Simulation summary

- Br6NiRb2 (space group #225): r2SCAN+U+rVV10 mean Bader charge (Rb) 0.85 e, mean Bader charge (Ni) 0.92 e, mean Bader charge (Br) -0.44 e